Calculated properties

With PBE, we obtain for Tl3AsO3 (R3m) an electron effective mass of 0.60 mₑ.
Calculations on GaAlNSb (P-6m2) with PBE yield a D(E) averaged from about 0.2 eV below to about 0.2 eV above E$_F$ of 0.507 states/eV per atom and a mean Fermi speed of 3.722 10⁵ m/s.
With HSE06, we obtain for Sr4Te3Se (Pm-3m) a calculated lowest direct band-gap energy E$_{dir}$ of 2.645 eV.
Calculations on In$_5$P$_2$As$_2$Sb (Imm2, No. 44) with PBE yield a maximum distance from P to its first-shell neighbors of 2.625 Å.
Calculations on Ga3AsSb2 (I-4m2) with PBEsol yield a unit-cell edge length a of 4.219 Å, a unit-cell parameter c of 17.88 Å, a mass density of 5.507 g/cm³ and an average nearest-neighbor distance of 2.564 Å.
With PET-OMat-S (machine-learned potential), we obtain for WTa$_3$ (P4/mmm, No. 123) a volume per atom of 18 Å³/atom.
With r2SCAN, we obtain for Zr2Mo5CrN8 (P2/m) (at 6 GPa) a calculated band-gap energy of 0.0 eV.
With SevenNet-l3i5 (machine-learned potential), we obtain for HgSnSiO (R3m, No. 160) a lowest zone-center optical phonon frequency (negative if imaginary) of 30.18 cm-1.
Calculations on TaRu$_2$Al (P4/mmm, No. 123) with LDA yield an E$_{form}$ of -0.6 eV/atom.
Calculations on La$_4$SbAs$_3$ (Pm$\bar{3}$m, No. 221) with AM05 yield a calculated band-gap energy of 0.0 eV.
With HSE06, we obtain for CsRbAgAsCl$_6$ (F$\bar{4}$3m, No. 216) (constrained to the CsRbAgSbCl$_6$ lattice) a calculated lowest direct band-gap energy E$_{dir}$ of 3.282 eV.
With mBJ, we obtain for CaSnTi$_2$O$_6$ (Pmm2, No. 25) a calculated band-gap energy of 2.3 eV.
Calculations on Mg$_3$ZnO$_4$ (P4/mmm, No. 123) with r2SCAN yield a calculated lowest direct band-gap energy E$_{dir}$ of 4.336 eV.
Calculations on Co$_3$Al$_2$GeO$_8$ (Imm2, No. 44) (-0.75% uniaxial strain parallel to [100]) with HSE06 yield a total magnetic moment per atom of 0.2 μB per atom.
With r2SCAN, we obtain for InAlAsCl (R3m, No. 160) (remark: doubtful: it includes the strain energy of another functional's geometry) an E$_{form}$ of -0.5 eV/atom.
Calculations on GaInNAs (R3m, No. 160) (at 2 GPa) with rVV10 yield a volumetric strain of -3.608 %.